{"compound": "InGaZnO4 (amorphous, low density, 5.53 g/cm³)", "system": "O atom (bonded to 2 Ga and 1 Zn; 2.88 Å from the defect) at interstitial H (charge -1; as H on metal; nearest metals Zn at 1.7 Å, In at 1.9 Å, Ga at 3.1 Å, Ga at 3.4 Å and Zn at 3.4 Å)", "method": "LAK on r2SCAN geometries", "remark": "such values missed their lab check; a learned potential made the glass; usually not the lowest form at this charge", "quadrupole coupling C_Q of ¹⁷O [MHz]": 5.24}
{"compound": "amorphous In-Ga-Zn oxide (In:Ga:Zn = 2:3:1)", "system": "O atom (bonded to 1 In and 2 Ga; 2.38 Å from the defect) at interstitial H (charge -1; as H on metal; nearest metals In at 1.8 Å, Ga at 1.8 Å, Zn at 2.8 Å, Ga at 3.0 Å and In at 3.1 Å)", "method": "LAK on r2SCAN geometries", "remark": "such values missed their lab check; a learned potential made the glass; usually not the lowest form at this charge", "quadrupole coupling C_Q of ¹⁷O [MHz]": 5.62}
{"compound": "In-Ga-Zn oxide (amorphous, 4:2:3 metal atomic ratio)", "system": "O atom (bonded to 3 In; 2.79 Å from the defect) at an O vacancy holding one H (charge +1; as H on metal; the missing O was bonded to 3 In; nearest metals In at 2.0 Å, In at 2.5 Å, Zn at 2.8 Å, In at 2.9 Å and In at 3.3 Å)", "method": "HSE06 on r2SCAN geometries", "remark": "such values missed their lab check; a learned potential made the glass", "quadrupole coupling C_Q of ¹⁷O [MHz]": 5.88}
{"compound": "amorphous In-Ga-Zn oxide (In:Ga:Zn = 5:1:3)", "system": "O atom (bonded to 2 In and 2 Zn at 1.97 to 2.22 Å), defect-free, quenched sample 1", "method": "r2SCAN with semicore states", "remark": "such values missed their lab check; a learned potential made the glass", "quadrupole coupling C_Q of ¹⁷O [MHz]": -2.32}
{"compound": "amorphous Ga-Zn mixed oxide with a molar Ga-to-Zn ratio of 1:5", "system": "O atom (bonded to 1 Ga and 3 Zn at 1.90 to 2.16 Å), no defects, quench #2", "method": "r²SCAN", "remark": "such values missed their lab check; a learned potential made the glass", "quadrupole coupling C_Q of ¹⁷O [MHz]": -2.90, "field-gradient asymmetry η": 0.29}
{"compound": "In-Ga-Zn oxide (amorphous, 4:1:1 metal atomic ratio)", "system": "O atom (bonded to 3 In and 1 Zn; to 3 In without the defect; 3.30 Å from the defect) at interstitial H (charge -1; as a hydroxyl; nearest metals Ga at 2.3 Å, In at 2.4 Å, In at 2.6 Å, Zn at 2.7 Å and In at 2.7 Å)", "method": "r²SCAN", "remark": "such values missed their lab check; a learned potential made the glass; metals trap two of the electrons, and in HSE06 such forms are almost never as stable as charge +1", "quadrupole coupling C_Q of ¹⁷O [MHz]": -2.88, "field-gradient asymmetry η": 0.67}
{"compound": "amorphous In-Ga-Zn oxide (In:Ga:Zn = 1:1:4)", "system": "O atom (bonded to 1 Ga and 3 Zn; 2.93 Å from the defect) at an O vacancy holding one H (charge +1; as H on metal; the missing O was bonded to 2 Ga and 1 Zn; nearest metals Zn at 1.9 Å, Ga at 1.9 Å, Ga at 1.9 Å, Ga at 3.2 Å and Ga at 3.4 Å)", "method": "r²SCAN", "remark": "such values missed their lab check; a learned potential made the glass", "quadrupole coupling C_Q of ¹⁷O [MHz]": -3.14, "field-gradient asymmetry η": 0.26}
{"compound": "amorphous In-Zn oxide (In:Zn = 1:1)", "system": "O atom (neighbours Zn at 1.93 Å (which has 4 O), Zn at 1.97 Å (3 O), In at 2.21 Å (5 O), In at 2.49 Å (5 O); 2.77 Å from the defect) at an O vacancy holding one H (charge -1; as H on metal; the missing O was bonded to 2 In and 1 Zn; nearest metals In at 1.6 Å, In at 1.8 Å, Zn at 2.3 Å, In at 3.2 Å and In at 3.3 Å)", "method": "HSE06 on r2SCAN geometries", "remark": "such values missed their lab check; a learned potential made the glass; the structure isn't a minimum in HSE06; it may ionize in a larger cell; metals trap two of the electrons, and in HSE06 such forms are almost never as stable as charge +1", "quadrupole coupling C_Q of ¹⁷O [MHz]": 2.87, "field-gradient asymmetry η": 0.30}
{"compound": "amorphous Ga-Zn mixed oxide with a molar Ga-to-Zn ratio of 5:1", "system": "O atom (bonded to 3 Ga; 2.38 Å from the defect) at interstitial H (charge -1; as H on metal; nearest metals Ga at 1.7 Å, Ga at 2.0 Å, Ga at 2.2 Å, Ga at 2.7 Å and Ga at 2.9 Å)", "method": "r²SCAN", "remark": "such values missed their lab check; a learned potential made the glass; usually not the lowest form at this charge", "quadrupole coupling C_Q of ¹⁷O [MHz]": 6.12, "field-gradient asymmetry η": 0.13}
{"compound": "amorphous Ga-Zn mixed oxide with a molar Ga-to-Zn ratio of 2:1", "system": "O atom (bonded to 3 Ga; to 2 Ga and 1 Zn without the defect; 4.00 Å from the defect) at an O vacancy holding one H (charge +1; as H on metal; the missing O was bonded to 2 Ga and 1 Zn; nearest metals Ga at 1.8 Å, Zn at 2.2 Å, Ga at 2.8 Å, Ga at 3.1 Å and Ga at 3.3 Å)", "method": "r²SCAN", "remark": "such values missed their lab check; a learned potential made the glass", "quadrupole coupling C_Q of ¹⁷O [MHz]": 4.39, "field-gradient asymmetry η": 0.80}
{"compound": "In-Ga-Zn oxide (amorphous, 3:1:2 metal atomic ratio)", "system": "O atom (bonded to 1 In and 2 Zn at 1.88 to 2.14 Å), no defects, quench #2", "method": "r²SCAN", "remark": "such values missed their lab check; a learned potential made the glass; the sign means little, as η is near 1", "quadrupole coupling C_Q of ¹⁷O [MHz]": -1.71, "field-gradient asymmetry η": 0.91}
{"compound": "In-Ga-Zn oxide (amorphous, 2:1:1 metal atomic ratio)", "system": "O atom (bonded to 1 In, 1 Ga and 1 Zn; 2.77 Å from the defect) at an O vacancy (charge 0; the missing O was bonded to 3 In and 1 Ga; nearest metals In at 1.8 Å, Ga at 1.9 Å, In at 2.6 Å, In at 3.4 Å and In at 3.6 Å)", "method": "r²SCAN", "remark": "such values missed their lab check; a learned potential made the glass", "quadrupole coupling C_Q of ¹⁷O [MHz]": 4.84, "field-gradient asymmetry η": 0.48}
{"compound": "In-Ga-Zn oxide (amorphous, 2:1:3 metal atomic ratio)", "system": "O atom (bonded to 1 In, 1 Ga and 1 Zn; 2.93 Å from the defect) at an O vacancy holding one H (charge +1; as H on metal; the missing O was bonded to 2 In, 1 Ga and 1 Zn; nearest metals In at 2.1 Å, In at 2.3 Å, Ga at 2.3 Å, Zn at 3.0 Å and Zn at 3.4 Å)", "method": "r²SCAN", "remark": "such values missed their lab check; a learned potential made the glass", "quadrupole coupling C_Q of ¹⁷O [MHz]": -2.25, "field-gradient asymmetry η": 0.47}
{"compound": "In-Ga-Zn oxide (amorphous, 1:3:2 metal atomic ratio)", "system": "O atom (bonded to 2 Ga and 1 Zn; 2.35 Å from the defect) at interstitial H (charge +1; as a hydroxyl; nearest metals Ga at 2.4 Å, Zn at 2.5 Å, Zn at 2.8 Å, Zn at 2.9 Å and Zn at 2.9 Å)", "method": "HSE06 on r2SCAN geometries", "remark": "such values missed their lab check; a learned potential made the glass", "quadrupole coupling C_Q of ¹⁷O [MHz]": 4.49}
{"compound": "In-Ga-Zn oxide (amorphous, 1:4:1 metal atomic ratio)", "system": "O atom (bonded to 1 In and 3 Ga; 3.70 Å from the defect) at interstitial H (charge +1; as a hydroxyl; nearest metals In at 2.5 Å, In at 2.7 Å, Ga at 3.0 Å, In at 3.2 Å and In at 3.3 Å)", "method": "LAK on r2SCAN geometries", "remark": "such values missed their lab check; a learned potential made the glass", "quadrupole coupling C_Q of ¹⁷O [MHz]": 3.82}
{"compound": "In-Ga-Zn oxide (amorphous, 10:1:1 metal atomic ratio)", "system": "O atom (bonded to 3 In; 3.81 Å from the defect) at interstitial H (charge +1; as a hydroxyl; nearest metals In at 2.6 Å, In at 2.7 Å, In at 2.8 Å, Ga at 3.0 Å and In at 3.2 Å)", "method": "HSE06 on r2SCAN geometries", "remark": "such values missed their lab check; a learned potential made the glass", "quadrupole coupling C_Q of ¹⁷O [MHz]": 5.41}